First-principles data

We ran Boltzmann equation in r2SCAN on Be3WN4 in Pmn21 (temperature: 300) and found that its orientation-averaged phonon thermal conductivity at room temperature from r²SCAN Boltzmann transport calculations is 30.22 W/m·K, its κ_lat along the lowest-conductivity axis (T = 300 K, BTE, r²SCAN) is 27.08 W/m·K, its κ_L anisotropy (max/min) at room temperature from the r²SCAN phonon BTE is 1.19, its mean ratio of phonon line width to phonon frequency at room temperature (DFT-BTE, r2SCAN) is 0.60 % and its fraction of the phonon thermal conductivity carried by interband tunneling at room temperature (r2SCAN BTE) is 1.00 %.